Crystal & System & Theory & Remark & Initial-state O 1s binding energy relative to the average for oxygen in the defect-free film [eV] & Defect-induced initial-state shift in the O 1s binding energy of the same atom [eV] \\
\hline
amorphous Ga-Zn-O with Ga:Zn = 2:1 & O atom (bonded to 3 Ga; 3.68 Å from the defect) at interstitial H (charge -1; as a hydroxyl; nearest metals Ga at 2.4 Å, Zn at 2.4 Å, Zn at 2.5 Å, Ga at 3.0 Å and Ga at 3.4 Å) & r2SCAN & not checked against measurements; a learned potential made the glass; metals trap two of the electrons; includes a lasting rearrangement of the glass; without the cell's charged background, about 0.2 eV higher per unit of positive charge; with the core hole its sign may differ & -0.58 & 0.11 \\
amorphous Ga-Zn-O with Ga:Zn = 1:1 & O atom (bonded to 1 Ga and 2 Zn; 3.45 Å from the defect) at interstitial H (charge -1; as H on metal; nearest metals Zn at 1.6 Å, Zn at 1.8 Å, Ga at 2.9 Å, Zn at 3.2 Å and Zn at 3.3 Å) & r2SCAN & not checked against measurements; a learned potential made the glass; usually not the lowest form at this charge; without the cell's charged background, about 0.2 eV higher per unit of positive charge; with the core hole its sign may differ & -0.74 & -0.10 \\
amorphous mixed oxide of indium, gallium and zinc in the atomic proportions 1:4:1 & O atom (bonded to 2 In and 2 Ga; 2.92 Å from the defect) at interstitial H (charge -1; as H on metal; nearest metals In at 1.9 Å, Ga at 1.9 Å, Zn at 2.6 Å, Ga at 2.8 Å and Zn at 3.1 Å) & r2SCAN & not checked against measurements; a learned potential made the glass; usually not the lowest form at this charge; includes a lasting rearrangement of the glass; without the cell's charged background, about 0.2 eV higher per unit of positive charge; with the core hole its sign may differ & 0.32 & -0.07 \\
non-crystalline InGaZnO$_4$ & O atom (bonded to 2 Ga and 1 Zn; 3.30 Å from the defect) at an O vacancy with one H 4.2 Å away (charge -1; as H on metal; the missing O was bonded to 2 In, 1 Ga and 1 Zn; the metals nearest to the vacant site are In at 1.6 Å, In at 2.0 Å, Zn at 2.2 Å, Ga at 3.3 Å and Ga at 3.4 Å) & r2SCAN & not checked against measurements; a learned potential made the glass; metals trap two of the electrons, and in HSE06 such forms are almost never as stable as charge +1; without the cell's charged background, about 0.2 eV higher per unit of positive charge; with the core hole its sign may differ & 0.18 & 0.11 \\